Hf2ZrS6, sheet, +0.75% biaxial strain in its plane by GLLB-SC (remark: doubtful) => me* 0.50 mₑ
Sr2ZrRuO6 (space group I4/m), +2.4% uniaxial strain along [001] by GGA-PBE => net magnetic moment μ 0.20 μB per atom
MgVAsO6 (space group Cm), at 3 GPa by optB88-vdW => computed minimum vertical band gap 2.210 eV
Y6ScInN8 (space group C2/m) by GGA-PBEsol => me* 0.26 mₑ